compound, symmetry, functional, result
Pb2SnSTe2, I4/mmm, SevenNet-0 (machine-learned potential), enthalpy of formation -0.4 eV/atom
YZnIn, C2/m, SOGGA, average DOS within approximately ±0.2 eV of the Fermi level 0.705 states/eV per atom
ordered ZrSi1.5Ge0.5, Amm2, DFT (r2SCAN), average DOS within approximately ±0.2 eV of the Fermi level 0.229 states/eV per atom
ordered Ba0.5Sr0.5Co2P4, P4/mmm, TM, reflectance at 589 nm 45.54 %; index of refraction at 589 nm 2.980; extinction coefficient at 589 nm 2.459; index of refraction at 193 nm 2.140; extinction coefficient at 193 nm 1.778